First-principles data

Q: What does PET-OMat-S (machine-learned potential) give for Cu2PbTe3 (Imm2)?
A: The shear modulus (Hill average) is 10.76 GPa, the Young's modulus (Hill average) is 29.78 GPa, the Poisson's ratio (Hill average) is 0.384, the longitudinal speed of sound in a polycrystal is 2.952 km/s, the transverse speed of sound in a polycrystal is 1.283 km/s and the elastic Debye temperature is 138.3 K.

Q: What does WC give for orthorhombic Fe₆Co₂Pt₃Ni (#38)?
A: The density of states within about 0.4 eV of the Fermi level is 0.958 states/eV per atom, the spin polarisation near the Fermi level is -37.17 % and the largest spin moment on one atom is 2.769 μB.